Simulation summary

Task: estimate the r2SCAN result for the (110) surface of TiAu2Al (P4/mmm) (4.3 Å film).
Answer: average nearest-neighbor distance ⟨d<sub>NN</sub>⟩ 2.675 Å, film thickness t from the outermost nuclear positions 2.573 Å and closest atom–atom distance 2.651 Å

Task: estimate the r2SCAN result for Zr<sub>2</sub>MoSi<sub>6</sub> (001) (C222) (6.7-Å-thick slab).
Answer: average nearest-neighbor distance ⟨d<sub>NN</sub>⟩ 2.575 Å, film thickness t from the outermost nuclear positions 4.638 Å and closest atom–atom distance 2.532 Å

Q: What does r2SCAN give for the (100) surface of InGaNSb (Pmn21) (5.7 Å film)?
A: The average nearest-neighbor distance ⟨d<sub>NN</sub>⟩ is 2.128 Å, the film thickness t from the outermost nuclear positions is 4.846 Å and the closest atom–atom distance is 1.839 Å.

Task: estimate the r2SCAN result for TiMo<sub>8</sub> (100) (C2/m) (12.0-Å-thick slab).
Answer: average nearest-neighbor distance ⟨d<sub>NN</sub>⟩ 2.607 Å, film thickness t from the outermost nuclear positions 10.97 Å and closest atom–atom distance 2.490 Å

Task: estimate the r2SCAN result for RhNiAl<sub>2</sub> (110) (Fm-3m) (16.6-Å-thick slab).
Answer: average nearest-neighbor distance ⟨d<sub>NN</sub>⟩ 2.501 Å, film thickness t from the outermost nuclear positions 14.70 Å and closest atom–atom distance 2.416 Å

Q: What does r2SCAN give for Mo<sub>2</sub>Al (10-11) (P-3m1) (11.0-Å-thick slab)?
A: The average nearest-neighbor distance ⟨d<sub>NN</sub>⟩ is 2.588 Å, the film thickness t from the outermost nuclear positions is 9.895 Å and the closest atom–atom distance is 2.411 Å.

Task: estimate the r2SCAN result for RbPbTlBr<sub>6</sub> (11-20) (P312) (11.3-Å-thick slab).
Answer: average nearest-neighbor distance ⟨d<sub>NN</sub>⟩ 2.806 Å, film thickness t from the outermost nuclear positions 11.18 Å and closest atom–atom distance 2.566 Å

Task: estimate the r2SCAN result for SrMg<sub>4</sub>Ga<sub>2</sub> (100) (Cmmm) (9.0-Å-thick slab).
Answer: average nearest-neighbor distance ⟨d<sub>NN</sub>⟩ 2.772 Å, film thickness t from the outermost nuclear positions 6.733 Å and closest atom–atom distance 2.469 Å

Task: estimate the r2SCAN result for the (110) surface of zinc-blende BP (F-43m) (14.4 Å film).
Answer: average nearest-neighbor distance ⟨d<sub>NN</sub>⟩ 1.939 Å, film thickness t from the outermost nuclear positions 13.09 Å and closest atom–atom distance 1.890 Å

Q: What does r2SCAN give for Sc<sub>5</sub>Ag<sub>4</sub>Zn (110) (P4/mmm) (7.2-Å-thick slab)?
A: The average nearest-neighbor distance ⟨d<sub>NN</sub>⟩ is 2.873 Å, the film thickness t from the outermost nuclear positions is 4.857 Å and the closest atom–atom distance is 2.819 Å.

Q: What does r2SCAN give for the (11-20) surface of Pd2NiSn4 (R-3m) (10.5 Å film)?
A: The average nearest-neighbor distance ⟨d<sub>NN</sub>⟩ is 2.609 Å, the film thickness t from the outermost nuclear positions is 8.940 Å and the closest atom–atom distance is 2.546 Å.

Q: What does r2SCAN give for ordered CdS<sub>0.5</sub>Se<sub>0.5</sub> (100) (Pmmn) (3.9-Å-thick slab)?
A: The average nearest-neighbor distance ⟨d<sub>NN</sub>⟩ is 2.507 Å, the film thickness t from the outermost nuclear positions is 2.554 Å and the closest atom–atom distance is 2.470 Å.